{"formula": "RuSi", "sg": "Pm3̄m, #221", "case": "substitutional Re on the Si site, rich limits set by the pure elements or spontaneous vacancies, ignoring other compounds", "xc": "RPBE on r²SCAN geometries", "remark": "not checked against measurements; may not be converged with the cell's size", "dissolution energy of Re from bulk Re (Ru-rich) [eV]": 2.94, "dissolution energy of Re from bulk Re (Si-rich) [eV]": 3.41}
{"formula": "H-capped In₀.₅Ga₀.₅P(001)-(2×2)", "case": "band of the P-Zn stretch of Zn bonded to C and P (mixed with the motion of the slab's own bonds; one mode per cell) at the reacting site after the step Zn(CH3)2(g) + H* → ZnCH3* + CH4(g) (at a surface P atom; with one H on each dimer), 1.3 nm² cell", "xc": "rev-vdW-DF2", "remark": "not checked against measurements; the product may have lower forms", "integrated IR absorption intensity per cell, polarised along the surface normal [km/mol]": 2.5}
{"formula": "bare Co(0001) surface", "case": "C atom (bonded to 3 H and C; one of 3 alike) of intact adsorbed tBuCOOH, coverage 1.19 per nm²", "xc": "PBEsol ΔSCF on r²SCAN+rVV10 geometries", "remark": "not checked against measurements; the hole is probably overscreened in this small cell; a charge-transfer final state, so the main line may lie higher", "core-level C 1s binding-energy shift (relative to C bonded to 3 H and C in gaseous tBuCOOH, a mean over 3 such atoms, after adding the adsorbate-free surface's work function) [eV]": 0.30}
{"formula": "amorphous InGaZnO_x (In/Ga/Zn molar ratio 3/1/1)", "case": "O atom (bonded to 2 In and 1 Zn; 3.82 Å from the defect) at an O vacancy (charge 0; the missing O was bonded to 3 In and 1 Zn; nearest metals In at 2.0 Å, In at 2.1 Å, Zn at 2.5 Å, In at 2.7 Å and Zn at 2.9 Å)", "xc": "r2SCAN", "remark": "such values missed their lab check; a learned potential made the glass; it may ionize in a larger cell", "oxygen-17 quadrupolar coupling C_Q [MHz]": 6.02, "quadrupole asymmetry parameter η": 0.14}
{"formula": "corundum (Al₂O₃)", "case": "defect pair of substitutional La on the Al site and substitutional Zr on the Al site, charge +1, atom: O with 2 Al at 1.86 to 1.87 Å, 1 Zr at 2.09 Å and 1 La at 2.54 Å, 2.1 Å from the defect", "xc": "r²SCAN ΔSCF", "remark": "such values missed their lab check", "O 1s core-level shift relative to the perfect crystal [eV]": -0.09, "initial-state contribution to the O 1s core-level shift relative to the perfect crystal [eV]": 0.33, "final-state contribution to the O 1s core-level shift relative to the perfect crystal [eV]": -0.42}
{"formula": "one F atom on free-standing graphene with a trivacancy", "xc": "r²SCAN+rVV10", "remark": "barely checked against measurements", "BE at the most stable site (vs. gas-phase atom, positive if bound) [eV]": 4.97, "deepest-site energy referenced to half the gas-phase F₂ energy, negative if favorable [eV]": -4.13, "deepest-site energy referenced to an adatom on the defect-free sheet [eV]": -3.46}
{"formula": "amorphous Si₄₀O₇₀ (SiOₓ, x = 1.75)", "case": "reaction Si-Si + HCl → Si-Cl + H-Si of one molecule with one Si-Si bond, at one 2.34 Å bond picked as typical, with the attacked Si bonded to 3 O and 1 Si, and the leaving Si to 3 O and 1 Si at angles of 102°, 115° and 120° to the bond, before the molecule comes", "xc": "r²SCAN+rVV10", "remark": "the glass is a bond-switching model", "q_Bader(attacked Si) [e]": 2.53, "Bader charge on the leaving Si atom [e]": 2.37}
{"formula": "alpha-quartz SiO2", "sg": "P3221", "case": "Ge on Si's site next to interstitial O, in its lowest form at each charge", "xc": "r2SCAN", "remark": "not checked against measurements", "lowest principal value of the elastic dipole tensor for q = -2, EF = E_VBM (positive = expansive) [eV]": 1.1, "median eigenvalue of Pij for q = -2 and EF = Ev (positive = lattice expansion) [eV]": 9.8, "highest principal component of the elastic dipole tensor, P_max (charge state -2, Fermi level at the valence band maximum, positive for expansion of the host) [eV]": 12.6}